Calculated properties

Q: What does MACE-MPA-0 (machine-learned potential) give for Zn5SSe4 (space group I4/mmm)?
A: The elastic modulus C44 is 39.34 GPa, the Hill-averaged Poisson ratio is 0.282, the polycrystalline longitudinal elastic wave velocity vl is 4.448 km s⁻¹, the vt (polycrystal) is 2.450 km s⁻¹ and the Debye temperature ΘD from the average sound velocity is 306.0 K.

Task: estimate the MACE-MPA-0 (machine-learned potential) result for MgZrGa6 (space group P4/mmm).
Answer: elastic modulus C44 23.58 GPa, Hill-averaged Poisson ratio 0.359, polycrystalline longitudinal elastic wave velocity vl 4.104 km s⁻¹, vt (polycrystal) 1.924 km s⁻¹ and Debye temperature ΘD from the average sound velocity 247.0 K